Simulation summary

| Formula | Symmetry | System | Theory | Remark | Result | measured |
|---|---|---|---|---|---|---|
| Cu2TiSe2Te | Imm2 | +1.5% biaxial strain in the (001) plane | HSE06 hybrid DFT | - | mean atomic volume 24.0 A^3/atom | - |
| bcc SF₆ | Im3̄m, No. 229 | external pressure of 6 GPa | LC-ωPBE | - | computed smallest direct gap 15.52 eV | - |
| Ba₂Ga₃Al₄Ge | P4̄m2, No. 115 | (001) biaxial strain, ε = +4.5% | r2SCAN meta-GGA | doubtful | strain-induced change in total energy 28.53 meV per atom | - |
| Fe₅Al₆ | Immm, No. 71 | +1% biaxial strain in (010), no Poisson relaxation | DFT (PBEsol) | - | ⟨d_NN⟩ 2.450 Å; shortest Al nearest-neighbour distance 2.440 Å; maximum distance from Al to its first-shell neighbors 3.159 Å | - |
| Ba4Rh2AgAuN2 | P4/mmm | P4/mmm order with 100% unlike pairs | r2SCAN meta-GGA | - | computed band gap E_g 0.00 eV | - |
| ordered PbS₀.₂₅Te₀.₇₅ | P4/mmm, No. 123 | uniaxial strain ε = +1% along [001] | optPBE-vdW | - | strain-induced change in total energy 1.067 meV per atom; σ_uniaxial (tensile > 0) 1.008 GPa | - |
| Mo₂CrN | P6₃/mmc, No. 194 | - | DFT (PBEsol) | - | magnetization M 0.26 μB per atom | - |
| C₄H₅N₃O₅ | P1̄, No. 2 | - | DFT-LDA | doubtful | direction-averaged hole mass m_h (harmonic mean) 3.555 m_0 | - |
| Hf₃Nb₃Ru₄Ir₂ | P4/mmm, No. 123 | - | r²SCAN+rVV10 | - | density of states N(E) averaged over approximately E_F ± 0.4 eV 0.910 states/eV per atom | - |
| ZnGa2S4 | P-3m1 | at 8 GPa | HSE06+D3 | - | cell parameter a 3.582 Å; c-axis length 22.47 Å; theoretical density 4.430 g/cm^3; ⟨d_NN⟩ 2.240 Å; shortest Ga nearest-neighbour distance 2.153 Å; maximum distance from Ga to its first-shell neighbors 2.545 Å | ZnGa2S4 (defect chalcopyrite, I-4) at ambient pressure: density = 3.8 g/cm³ (structure uncertain) |
| Rn | Fm-3m | - | HSE06+D3 | - | mean atomic volume 77.1 A^3/atom | - |
| ordered Cd₀.₇₅Hg₀.₂₅Te | Fmm2, No. 42 | uniaxial strain ε = +0.75% along [110] | GW (G0W0@r²SCAN) | - | computed smallest direct gap 1.119 eV | Cd0.75Hg0.25Te (alloy, F-43m): optical gap = 1.15 eV (film, electrodeposited as x = 0.72, annealed at 300 C with Hg loss, optical absorption) |
| Sc₂Mn₂Ga₂C | C2/m, No. 12 | - | DFT (PBEsol) | - | shortest Mn nearest-neighbour distance 1.827 Å; maximum distance from Mn to its first-shell neighbors 1.827 Å | - |
| SrNi2O6 | P-31m | - | DFT (PBEsol) | - | frequency of the lowest Γ-point optical mode (negative values denote imaginary frequencies) 90.46 cm^-1 | - |
| wurtzite-derived β-CuGaO₂ | - | (010) biaxial strain, ε = -1.6% | r2SCAN meta-GGA | - | strain-induced change in total energy 2.390 meV per atom; average in-plane stress (tensile positive) -1.999 GPa | - |
| C12H14Cl4N4O2Pt | P-1 | at 6 GPa | MN15 | - | computed smallest direct gap 4.540 eV | - |
| La₆MoO₁₂ | R3̄, No. 148 | - | r2SCAN meta-GGA | - | mean atomic volume 16.0 A^3/atom | - |
| GdPdSn | P6̄2m, No. 189 | - | HSE06 hybrid DFT | - | polycrystalline transverse sound velocity 2.265 km/s; elastic-constant Debye temperature T_D 267.9 K | - |
| B₅PBi₂Sb₂ | Imm2, No. 44 | - | DFT (PBEsol) | - | ΔE_f 0.49 eV per atom | - |
| NaCaSbCl₆ | P312, No. 149 | - | MACE-MPA-0+D3(BJ) (machine-learned potential) | - | shear modulus (VRH average) 9.87 GPa; E_Hill 25.57 GPa; elastic constant C11 37.80 GPa; elastic constant C12 18.02 GPa; elastic constant C13 13.69 GPa; elastic constant C33 26.03 GPa | - |
| IrSeF | P3m1, No. 156 | - | HSE06+D3 | - | mean atomic volume 17.0 A^3/atom | - |
| Hf₃Zr₃Ta₂N₂ | Fmmm, No. 69 | - | HISS | - | computed band gap E_g 0.00 eV | - |
| Hf2TaSe6 | R-3 | -1.6% biaxial strain in the (0001) plane | HSE06+D3(BJ) | - | computed band gap E_g 0.00 eV | - |
| HfRuGe | P6̄m2, No. 187 | - | DFT-LDA | - | ΔE_f -0.60 eV per atom | - |